| formula | space group | functional | formation energy from the elements [eV per atom] |
|---|---|---|---|
| Zn2HgS3 | P1 | r2SCAN+rVV10 | -0.6 |
| Pb3SnS2SeTe | I4mm | DFT-PBEsol | -0.4 |